Calculations on trigonal Al2GaN4Y (space group P3m1) (-2% uniaxial strain along [0001]) with DFT (PBE) yield an atomic volume of 13 Å^3/atom.
Calculations on monoclinic Ge2SSe7Si2 (space group Cm) with vdW-DF-cx yield an atomic volume of 22 Å^3/atom.